Computed values

Cd4PoSe3 (#121) was studied in r²SCAN, where its energy of formation equals -0.7 eV per atom.
HfZr2Fe5Co (#164) was studied in r²SCAN, where its mean energy of a set of vacancies equals 2.51 eV.
Ti17Ru31Ge16 (#217) was studied in r²SCAN, where its density equals 9.59 g/cm³, its energy above competing phases equals 20 meV/atom, its cohesive energy equals 6.01 eV/atom and its states at Fermi level equals 0.09 per eV per atom.
Within r²SCAN, TiCoRu2Al2 (#156) is found to have an energy of formation of -0.7 eV per atom.
Within BEEF-vdW, Tm2ZrNi2 (#2) is found to have an energy of formation of -0.4 eV per atom.
HfZr3Fe4Ge2Si2 (010) (#25) was studied in r²SCAN, where its surface energy equals 1.9 J/m².
BiSbSe2S (P-6m2) (orbitals: Bi S Sb Se) was studied in r²SCAN+D4, where its share of S p at the bottom of a free layer's empty states equals 0.00 %, its share of Sb s at the bottom of a free layer's empty states equals 1 %, its share of Sb p at the bottom of a free layer's empty states equals 42 %, its share of Se s at the bottom of a free layer's empty states equals 9 % and its share of Se p at the bottom of a free layer's empty states equals 8 %.
Within r²SCAN+rVV10, CsTh2I5 (#2) is found to have an energy of formation of -1.3 eV per atom.
CaPd4Al (P4/mmm) was studied in r²SCAN, where its volume equals 16 Å³ per atom.
Within r²SCANh, Mg3Zn12SnSe16 (#217) is found to have a net moment of 0.0 μB per atom.
Within the study of adsorption in HSE06+D4 (starting from r²SCAN's structures), YRhWO6 (310) (#33) is found to have an adsorption energy of H2O by HSE06+D4 of -1.70 eV, an adsorption energy of NH3 by HSE06+D4 of -2.34 eV and an adsorption energy of H2O less that of NH3 by HSE06+D4 of 0.64 eV.
Within r²SCAN, the (111) surface of MgCrPt2 (P4/mmm) (remark: on (111), C next to Pt, O to Cr and Mg) is found to have a barrier to splitting adsorbed CO2 in r2SCAN of 0.50 eV.
LaAu2Ge2 (I4/mmm) was studied in r²SCAN, where its energy of formation equals -0.6 eV per atom.
HfO2 (210) (#29) was studied in r²SCAN, where its adsorption energy of NH3 on a metal or metalloid ion equals -1.61 eV.
La2BN3 (#14) was studied in r²SCAN, where its net moment equals 0.0 μB per atom.
MgZnAs2 (#14) was studied in r²SCAN+rVV10, where its bulk modulus equals 65 GPa.